## Cd(0001) (P6<sub>3</sub>/mmc)/Hf<sub>5</sub>Al<sub>3</sub>N(0001) (P6<sub>3</sub>/mcm) stack
r2SCAN+rVV10 results
work of interfacial separation: 2.43 J m⁻²
d<sub>min</sub> (film–substrate): 2.57 Å
contact potential difference Φ(Cd) − Φ(Hf<sub>5</sub>Al<sub>3</sub>N): 0.80 eV

## C49-TiSi2 on H-terminated diamond(111)
DFT-r2SCAN results
interfacial energy σ: 0.58 J m⁻²